DFT results

When chromium at the [1-10] tilt Σ11 (113) symmetric coincidence-site-lattice grain boundary in FCC Ir (solute swapped for an Ir atom 2.3 Å from the plane of the boundary, one per 0.86 nm² of boundary area) is calculated with DFT (r2SCAN) (remark: this method missed its lab check), the ΔE_seg (bulk Ir substitutional reference, negative = exothermic segregation) is 0.03 eV.